compound; space group; system; method; remark; change in volume [%]
tetragonal VNi₇Ge₂; I4/mmm; at 2 GPa; r2SCAN; -; -1.057
hexagonal Mn₃Ga; P6₃/mmc; at 6 GPa; PBEsol; not the ground state; -2.690